Simulation summary

formula & space group & system & theory & remark & result \\
\hline
AsCo₂Ge & Pmn2₁, No. 31 & - & DFT (r2SCAN) & - & bulk modulus B 175 GPa \\
F₂₂Sr₅Zr₃ & P2₁2₁2, No. 18 & - & hybrid DFT (HSE06) & - & computed VBM–CBM gap 7.83 eV \\
MgMnSc₄Se₈ & F4̄3m, No. 216 & - & DFT (r2SCAN) & the magnetic order is undecided & total magnetic moment per atom 0.36 μ_B/atom \\
Ca3TeSeS & P63mc & - & hybrid DFT (HSE06) & - & computed VBM–CBM gap 2.14 eV \\
AlTe & P6₃/mmc, No. 194 & - & an optimally tuned hybrid (PBE-based) & - & short-range HFX fraction αSR (tuned) 35.3 %; spread of the Wannier function used for tuning 3.11 Å² \\
N₃OSc₄ & P4/mmm, No. 123 & - & DFT (r2SCAN) & - & computed VBM–CBM gap 0.00 eV \\
Sc5Te8 & C2/m & (11-1) surface & r2SCAN+rVV10 & - & WF 5.47 eV \\
ScWO4Cl & P4/nmm & - & DFT (r2SCAN) & - & shear modulus 20 GPa; Young's modulus 53 GPa \\
AgSmTe₂ & P3m1, No. 156 & - & r2SCAN+rVV10 & - & average volume per atom 32.2 Å3/atom \\
Th3P4-type As₄Th₃ & - & - & r2SCAN+rVV10 & - & ρ_calc 9.47 g/cm^3; ΔE vs. competing phases -120 meV atom⁻¹; atomization energy per atom 6.04 eV/atom \\
Au₇Pd & I4/mmm, No. 139 & - & DFT (r2SCAN) & - & shear modulus 25 GPa; Young's modulus 71 GPa \\
In₃K₂O₆Rb & P3̄m1, No. 164 & - & DFT (r2SCAN) & - & total magnetic moment per atom 0.00 μ_B/atom \\
FeOs₂Sb & Fm3̄m, No. 225 & (100) surface plane & DFT (r2SCAN) & - & surface energy γ 1.42 J/m² \\
Ho2ScOs7B2 & R3m & (10-14) surface & DFT (r2SCAN) & - & surface energy γ 2.31 J/m² \\
Ca₃O₄Zr₄ & P3̄m1, No. 164 & (011̄4) surface plane & DFT (r2SCAN) & - & surface energy γ 1.20 J/m² \\
Cu₂NaO₄V & C2/c, No. 15 & (312̄) surface plane & DFT (r2SCAN) & - & VBM depth below vacuum 4.73 eV \\